crystal	symmetry	case	method	result
KAgCl3	R-3c	+0.8% biaxial strain in the (0001) plane	PBEsol	electronic DOS in a window of about ±0.2 eV centered on the Fermi energy 0.258 states/eV per atom; E_strained − E_unstrained 0.430 meV per atom; average in-plane stress (tensile positive) 0.383 GPa
AlMoN2	Pmma	on the lattice of VMoN2	PBEsol	electronic DOS in a window of about ±0.2 eV centered on the Fermi energy 0.387 states/eV per atom